Calculated properties

Q: What does r²SCAN ΔSCF give for an O atom (bonded to 3 Hf at 2.06 to 2.36 Å and 1 Ti at 2.26 Å; 3.9 Å from the defect's centre; 3.1 Å into the monoclinic HfO2(001) from the electrode's outer plane) at Cl on C's site (0.8 Å into the electrode from the electrode's outer plane) in a stack of Ti3AlC(001)/monoclinic HfO2(001)/Ti3AlC(001) (remark: atoms' shifts narrowly missed their lab check; one small model of the interface; includes a wider rearrangement of the stack; the stack's own moments are left out; the oxide's binding energies are probably too high)?
A: The O 1s BE (vs. EF, calibrated to one measured line) is 531.60 eV.

Task: estimate the r²SCAN-D4/SMD//B3LYP-D4 with 12 explicit outer waters result for the aqueous equilibrium [Fe(CH2N5)(H2O)5]⁺ + CH2N5⁻ ⇌ [Fe(CH2N5)2(H2O)4] + H2O (ligand, in any protonation state: 5-aminotetrazolate) (remark: the same calculation in ωB97M-V/SMD missed its lab check; the method's mean absolute error on like measurements is 2.9 log units).
Answer: binding constant expressed as log10 K at 25 °C -0.7